First-principles data

crystal; space group; system; experiment; functional; remark; result
(110)-oriented CdTe surface; -; 4.5 Å thick layer; -; DFT (LDA); -; "avg. NN distance rNN 2.714 Å; z_max − z_min of the slab's atomic positions 2.798 Å; minimum interatomic distance 2.714 Å"
AuAgIn; F-43m; Sn substituting for In, 1 in 8; -; DFT-PBEsol; doubtful; DOS near EF (about ±0.4 eV) 0.365 states/eV per atom
Sc₂Se₂Te; R3̄m, No. 166; isolated sheet, 3L; -; DFT-r2SCAN; -; electron affinity χ 4.66 eV
HfSSe; P3̄m1, No. 164; -; -; PBE0; -; "calculated largest gap near EF 1.728 eV; calculated E_LUMO − E_HOMO 1.728 eV"
ordered BaZr₀.₅Ti₀.₅O₃; Fm3̄m, No. 225; -; -; DFT-PBEsol; -; unit-cell edge length a 8.142 Å
LiSrN; P42/mmc; neutral Sr interstitial, 24-atom cell; -; r2SCANh; doubtful; "net μ_spin per cell 0.250 Bohr magnetons; largest local spin magnetic moment μ_spin 0.067 Bohr magnetons"
TiAsCl; -; neutral Cl monovacancy in a sheet, periodic cell with 36 atoms; -; DFT (LDA); doubtful; "net μ_spin per cell 0.004 Bohr magnetons; largest local spin magnetic moment μ_spin 0.001 Bohr magnetons"
(110)-oriented GaAs surface; -; 6.0 Å thick layer; electron affinity = 4.07 eV (single crystal, (110) face, photoelectric threshold minus gap); RPBE; -; electron affinity χ 4.63 eV
Ga₂AlPAs₂; P3m1, No. 156; Si replacing Ga (next to 4 As), 25% Si doping; -; WC; doubtful; "net μ_spin per cell 0.151 Bohr magnetons; largest local spin magnetic moment μ_spin 0.025 Bohr magnetons"
ordered Sn₀.₅Ge₀.₅; P6₃mc, No. 186; -; -; GFN1-xTB (tight binding); -; bulk modulus B 65 GPa
Al₆PAs₅; Pm, No. 6; Zn replacing Al (site 5 of 6), 1-in-12 replacement; -; DFT-r2SCAN; -; ΔE_sub 1.51 eV
(0001)-oriented rhombohedral Sb surface; R3̄m, No. 166; 14.7 Å thick layer; -; DFT (LDA); doubtful: it includes the strain energy of another functional's geometry; surface formation energy 0.36 J/m^2
Mn₃InC; Pm3̄m, No. 221; -; -; WC; -; "DOS near EF (about ±0.4 eV) 0.925 states/eV per atom; spin polarization near EF -30.73 %; largest local spin magnetic moment μ_spin 1.377 Bohr magnetons"
Cs₂SiF₆; Fm3̄m, No. 225; Sb replacing Si, 1-in-4 replacement; -; HSE06@PBE; -; "calculated largest gap near EF 4.512 eV; calculated E_LUMO − E_HOMO 1.542 eV; net μ_spin per cell 1 Bohr magnetons; largest local spin magnetic moment μ_spin 0.269 Bohr magnetons"
Ruddlesden–Popper Sr₃V₂O₇; -; N replacing O (site 3 of 3), 7.14% N doping; -; DFT (LDA); doubtful: the average over energy may be far from the value at the Fermi level itself, and can even change the other way; DOS near EF (about ±0.4 eV) 0.269 states/eV per atom
(110)-oriented zinc-blende MgSe surface; F4̄3m, No. 216; 10.5 Å thick layer; -; rSCAN; -; ionization potential 6.43 eV